wurtzite GaN (P63mc), Pb on Ga's site, charge +1; DFT-PBEsol (remark: from a small supercell, whose images affect the defect strongly); Pb self-force constant along the softest principal axis: 20.6 eV/Å²; on-site force constant of Pb along the intermediate principal axis: 21.7 eV/Å²; Pb self-force constant along the stiffest principal axis: 21.7 eV/Å²
elementary step BHF2* + * → BHF* + F* on Mo(111); harmonic transition-state theory on r2SCAN+rVV10//rev-vdW-DF2 (remark: the same calculation in rev-vdW-DF2 missed its lab check on barriers); 200 °C forward rate constant, log10(k/s⁻¹): 10.4; 300 °C forward rate constant, log10(k/s⁻¹): 10.8; 400 °C forward rate constant, log10(k/s⁻¹): 11.1; log10 of the reverse rate constant in s⁻¹ at 300 °C, per site at unit coverages: 7.1; log10 of the reactive sticking coefficient at 300 °C: 0.0
hydroxylated α-cristobalite SiO2(101) (single silanols, 4.9 OH/nm²), Hf atom (in C8H14HfNO; bonded to O, N and 5 C, and to O of the surface) of the adsorbed product of the step O-Hf(C5H5)(NMe2)2* + MeOH → O-Hf(C5H5)(NMe2)(OMe)* + HNMe2 (earlier: HfCp(NMe2)3 binds at O-H and loses NMe2 as HNMe2), adsorbed at a surface density of 0.61 × 10¹⁴ per cm²; r2SCAN ΔSCF on r2SCAN+rVV10 geometries (remark: its lab check passed, but had no case like this; its calibration, in a metal, may not carry over; the product may have lower forms; less sure for a transition metal in a compound); Hf 4f7/2 BE (vs. E_vac of the adsorbate-free surface, one-point calibration to experiment): 21.55 eV
indium gallium zinc oxide (InGaZnO4) (P2/m), F–H defect pair (F_i–H_i), ordered-cation model, N↑ − N↓ equivalent to 1 μB at q = +1 and 0 μB at q = 0; hybrid DFT (HSE06) (remark: the same atoms are lower as another defect; such barriers missed their lab check, and real ones can be far lower); classical e⁻ capture barrier (CCD curve crossing, q_initial = +1): 0.13 eV
a Si dangling bond (backed by two Ge and one O) with added H near the interface of HfO2/SiO2 on Si0.75Ge0.25(001) strained to Si, 0.4 Å into the Si0.75Ge0.25 from interface 4, the lower (001) face of Si0.75Ge0.25 against SiO2; HISS (remark: one site in one model; a lower structure may be missing; the same calculation in HSE06 missed its lab check); binding energy of H relative to a free H atom (positive if bound), charge state 0 before and after binding: 3.72 eV; binding energy relative to an isolated H atom (positive if bound) with the Fermi level at the valence band maximum of Si0.75Ge0.25: 3.65 eV; H binding energy relative to the gas-phase atom (positive when bound, EF midway between the VBM and CBM of Si0.75Ge0.25): 3.72 eV; E_bind(H) (isolated-atom reference, exothermic positive, EF = E_CBM of Si0.75Ge0.25): 3.58 eV
gas-phase dissociation HfCp2(NH2)⁺ → HfCp2⁺ + NH2; ωB97M-V//ωB97X-D3(BJ) (remark: not checked against measurements); dissociation energy (T = 0 K): 4.59 eV
substitutional Ta at the Ti site 4.7 Å below the Si-terminated C54-TiSi2(111) surface, indices refer to a cell with a < b < c; rev-vdW-DF2 (remark: the clean surface is partly reconstructed); signed vertical distance of Ta above the clean slab's top atoms: -4.69 Å; Δr(Ta) relative to the lattice site: 0.01 Å; Ta–Si nearest-neighbour distance: 2.58 Å; QTAIM charge of Ta: 0.74 e; largest host-lattice atomic displacement u_max: 0.05 Å
aqueous half-reaction [VO(OH)(H2O)4]⁺ + e⁻ ⇌ [V(OH)3(H2O)3]; ωB97M-V/SMD//B3LYP-D4 with 12 explicit outer waters (remark: the method's mean absolute error on like measurements is 0.19 V); standard reduction potential vs. SHE: 0.25 V
polar Pca2₁ Hf0.5Zr0.5O2 containing Al on 6.25% of cation sites together with compensating O-site vacancies on 1.56% of O sites, ε = +2% (biaxial), (001) film, Hf15Zr15Al2O63 SQS supercell, uniform P reversal along the tetragonal-mediated path; DFT-PBEsol (remark: not checked against measurements; the tetragonal structure is distorted); ferroelectric switching energy barrier: 29.0 meV per formula unit; ΔE between final and initial polarization states, E_final − E_initial, with dopants kept on their original sites: 27.4 meV per formula unit; ferroelectric polarization Ps along c, half of the total reversal 2P_s: 36.7 μC/cm2
Ti-alloyed polar Pca2₁ HfO2 with Ti on 6.25% of cation sites, (111) film, +1% epitaxial strain, one Hf30Ti2O64 SQS supercell; HSE06 on r2SCAN+rVV10 geometries (remark: not checked against measurements); calculated E_gap (counting any defect levels): 4.66 eV
bare Mo(110) versus amorphous SiO2 with 4.1 OH per nm², initial uptake of Mo(C6H6)2 after the inhibitor bis(dimethylamino)dimethylsilane (100 Pa; a full layer wherever it stays), precursor at 10 Pa; transition-state theory on rev-vdW-DF2//r2SCAN+rVV10 (no better than guessing on published processes) (remark: this method missed its lab check on sticking probabilities; first steps on ideal surfaces, not a film's selectivity; one patch of a glass that a learned potential made; the slab has a lower form; this approach missed its lab check on selectivity; uptake on Mo(110) may be too high; uptake on SiO2 is rough); lg of the substrate-to-substrate uptake rate ratio, Mo(110) divided by SiO2, T = 150 °C: 5.2; lg of the substrate-to-substrate uptake rate ratio, Mo(110) divided by SiO2, T = 250 °C: 3.4
wurtzite Al0.67Sc0.33N with 8.33% Mg and 8.33% Hf on the cation sublattice, zero pressure, one Al24Sc16Hf4Mg4N48 SQS, single-domain state; r2SCAN+rVV10 (remark: not checked against measurements); elastic stiffness constant C11: 284 GPa; elastic stiffness constant C12: 155 GPa; elastic stiffness constant C13: 137 GPa; elastic stiffness constant C33: 140 GPa; elastic stiffness constant C44: 107 GPa
bare monoclinic ZrO2(-111), reaction MoO2Cl2 → MoO2Cl* + Cl* (dissociative adsorption), 1.33 nm² cell; RPBE//r2SCAN+rVV10 (remark: not checked against measurements); adsorption energy prior to reaction, negative for binding: -0.73 eV; reaction energy with the separated reactants as the zero of energy, to the product: -0.87 eV; reaction energy ΔE, separated reactants → product, at the most favorable site found: -0.89 eV
HF-promoted cleavage of the Si–F bond by H2O in aqueous Si(OSiH3)(OH)2–F (a model cluster for fluorinated SiO2), 1 M etchant, 3 more waters treated explicitly, associative channel; DLPNO-CCSD(T)/CBS//B3LYP-D4 plus ωB97M-V/SMD solvation (remark: this method missed its lab check; the change with temperature is unreliable); log10 of the per-bond transition state theory rate in s⁻¹ at 80 °C in 1 M etchant: -2.1
Si(110)–SiO2 interface, Si atom (bonded to 1 H at 1.52 Å, 1 O at 1.72 Å and 3 Si at 2.36 to 2.44 Å; bonded to the added H; 0.4 Å into the Si from the interface) at interstitial H (charge -1; 0.1 Å into the Si from the interface) in a stack; HSE06 ΔSCF (remark: atoms' shifts narrowly missed their lab check; one small model of the interface; the frozen core made Si's shifts 12% too large in test molecules); defect-induced shift in the Si 2p binding energy of the same atom: -0.95 eV
aqueous Al–O hydrolysis (cluster: Al(OH)2(H2O)-OAl(OH)2(H2O), model for: Al2O3, reagent: H2O, assisting species: NH3), 3 additional explicit water molecules, 1 M etchant, hydrolysis; ωB97M-V/C-PCM//B3LYP-D4 (remark: this method missed its lab check; includes the metal's uptake of water; the metal may hold too few waters; forms with a further bridge, which can be much lower, were left out); G(reactant complex) − G(separated reactants) at 25 °C: -44.2 kJ/mol; ΔG‡ (Al–O cleavage, 25 °C, vs. separated reactants): -9.3 kJ/mol; ΔG of the product complex vs. separated reactants (25 °C): -27.2 kJ/mol
H⁻ formation from gaseous SiHFBr2 by electron-induced ion-pair dissociation, leaving SiFBr2⁺; r2SCAN-D4//ωB97X-D3(BJ) (remark: not checked against measurements); 0 K thermochemical threshold energy: 11.03 eV
the gas-phase dissociative electron attachment e⁻ + In(C5Me5)Me2 → InMe2 + C5Me5⁻; B2GP-PLYP-D3(BJ)//ωB97X-D3(BJ) (remark: not checked against measurements); 0 K thermochemical threshold energy: 1.16 eV
first intermediate in the aqueous cleavage of the Si-Si bond of SiF3-SiH3 (a cluster model of silicon) by HF2⁻, 3 further explicit waters, etchant at 1 mol/L, associative path; at this point: adduct; B3LYP-D4/C-PCM; Si–Si_LG distance (LG: leaving group): 2.345 Å
ZnO(0001) (wurtzite, hydroxylated, bridging OH 5.6/nm²), reaction SiMe3(NMe2) → SiMe3* + NMe2* (SiMe3(NMe2) = (dimethylamino)trimethylsilane), in-plane cell area 1.08 nm²; r2SCAN+rVV10 (remark: this method missed its lab check on barriers; includes a rearrangement of the surface; the polar slab has an unscreened field; the saddle may be that of another motion); reaction barrier from the adsorbed state: 0.62 eV
non-crystalline Si3N4 with 4.3 surface NH2 and 4.3 surface NH per square nanometer, ethanol adsorbed, in-plane cell area 1.16 nm²; r2SCAN+rVV10 (remark: one patch of a glass that a learned potential made; the slab has a lower form); change in the surface-normal dipole moment per cell on adsorption, positive if its positive end is on the vacuum side: -0.11 e Å; zero-point energy correction to the adsorption energy: 0.06 eV; harmonic ΔS of adsorption at 250 °C and 1 bar: -158 J/(mol K)
nickel silicide (Ni2Si) (Pnma), 0.2 atomic percent excess nickel; RPBE + dilute-defect thermodynamics (remark: the same calculation in r2SCAN missed its lab check on diffusion in compounds); effective diffusion activation energy, Ni vacancy mechanism, c direction, 300 °C, including vacancy formation and migration: 2.04 eV; effective activation energy for diffusion along c via the Si antisite-vacancy pair at 300 °C (formation + migration): 5.12 eV; c-axis effective activation energy for diffusion mediated by Ni interstitials at 300 °C, E_f + Em: 3.01 eV; c-axis effective activation energy for diffusion mediated by Si interstitials at 300 °C, E_f + Em: 5.16 eV
4H-SiC, interstitial Co atom; DD-RSH-CAM (remark: a lower state may be missing; this method missed its lab check on levels); photoluminescence linewidth at 300 K for recombination of a conduction-band electron with the defect in charge state +2: 0.48 eV
nitrogen ingress at the (111) face of rhodium, 1.8 N/nm², most stable site at depth ≤ 2.15 Å → most stable site at 2.15–4.3 Å depth; r2SCAN+rVV10 + harmonic transition-state theory on rescaled rev-vdW-DF2 geometries and vibrations (remark: the slab may have a lower magnetic state); log₁₀[k(200 °C)/s⁻¹]: -16.1; log₁₀[k(300 °C)/s⁻¹]: -11.0; log₁₀[k(400 °C)/s⁻¹]: -7.4